Calculated properties

According to r2SCAN, ScAgAu2 (space group Pmmn) has a mean Bader charge (Sc) of 1.70 e, a mean Bader charge (Ag) of -0.10 e and a mean Bader charge (Au) of -0.80 e.
At the r2SCAN shifted to the HSE06 gap level, LiMg4Fe2H13 (space group P6_3/mmc) shows an onset of direct absorption at 1 per μm of 4.67 eV, a computed onset above band gap of 0.40 eV, an onset of direct absorption at 10 per μm of 6.49 eV, a direct absorption at 589 nm of 0.00 per μm and an efficiency of an ideal solar cell 0.5 μm thick by direct absorption of 0.0 %.
According to r2SCAN, ordered YGe0.75Si0.25 (space group Pmm2) has a unscreened plasma energy of free electrons of 3.79 eV, a least unscreened plasma energy over polarisations of 1.91 eV, a lowest plasmon of 15.07 eV, a sunlight absorbed by an opaque piece of 52 %, a daylight through a 10 nm film of 33 % and a width of hyperbolic range of 0.48 eV.
According to r2SCAN, Mn6Ga2CN (space group Fm-3m) has an electrons per atom (filled shells, Mn 3d) of 5.6, a band centre from the Fermi level (filled shells, Mn 3d) of -3.19 eV, an electrons per atom (filled shells, Ga 4s) of 1.4, a band centre from the Fermi level (filled shells, Ga 4s) of -7.64 eV, an electrons per atom (filled shells, Ga 4p) of 2.7 and a band centre from the Fermi level (filled shells, Ga 4p) of -3.50 eV.
At the r2SCAN level, Hf6Rh5Pd (space group Immm) shows a unscreened plasma energy of free electrons of 4.72 eV, a least unscreened plasma energy over polarisations of 3.79 eV, a lowest plasmon of 12.27 eV, a plasmonic quality −ε1/ε2 at 633 nm of 0.72, a sunlight absorbed by an opaque piece of 37 % and a daylight through a 10 nm film of 51 %.
At the r2SCAN+rVV10 level, C14H22Cl4N4 (space group P-1) shows an elastic constant (C24) of 4.9 GPa, an elastic constant (C25) of 4.7 GPa, an elastic constant (C26) of 4.5 GPa, an elastic constant (C34) of 1.6 GPa, an elastic constant (C35) of 2.2 GPa and an elastic constant (C36) of 1.6 GPa.
At the r2SCAN level, Zr3NiPd3As4 (space group Pm) shows an electrons per atom (filled shells, Zr 4d) of 3.0, a band centre from the Fermi level (filled shells, Zr 4d) of -2.98 eV, an electrons per atom (filled shells, Ni 3d) of 8.9, a band centre from the Fermi level (filled shells, Ni 3d) of -2.12 eV, an electrons per atom (filled shells, Pd 4d) of 9.2 and a band centre from the Fermi level (filled shells, Pd 4d) of -3.84 eV.
According to r2SCAN, CuTi4N3 (space group P63/mmc) has a nearest neighbours (Ti–N) of 2.06 Å and a nearest neighbours (Cu–Ti) of 2.71 Å.
At the r2SCAN level, Mn4FeCo3 (space group Immm) shows a volume of 12.1 Å³/atom.
According to r2SCAN, TaRuIrPt (space group Pmmm) has a plasma frequency of 5.34 eV, a rms Fermi velocity of 6.74 ×10⁵ m/s, a resistivity times mean free path of 12.1 ×10⁻¹⁶ Ω m², a lowest plasma frequency of 4.80 eV, a highest plasma frequency of 5.89 eV and a resistivity times mean free path along best axis of 9.79 ×10⁻¹⁶ Ω m².
At the r2SCAN+SOC level, C23H32O6 (space group P1) shows a valence spin splitting of 2 meV and a conduction spin splitting of 0.00 meV.
According to HSE06, C4H6N3NaO6 (space group P2_1/c) has a computed band gap of 5.16 eV.
According to r2SCAN, La4Ag (space group I4/mmm) has a bulk modulus of 33 GPa.
According to r2SCAN, AlTi4S8 (space group F-43m) has a shear modulus of 38.3 GPa, a Young's modulus of 97.2 GPa, a Poisson ratio of 0.27, a density of 3.16 g/cm³, a hydrostatic bulk modulus of 70.7 GPa and a universal anisotropy index of 0.14.
At the r2SCAN level, Nb2Be17 (space group R-3m) shows an interband ε2 (3 eV) of 14 and an interband ε2 (5 eV) of 12.
According to r2SCAN+U+rVV10, NaMnInCl4 (space group P2_1/m) has a distance to the next valence band of its spin of 0.00 eV.